DFT results

Calculations on VNb$_2$TaO$_8$ (010) in Imm2, #44 (6.8 Å film) with HSE06 (remark: not the ground state) yield an ionization energy of 4.46 eV.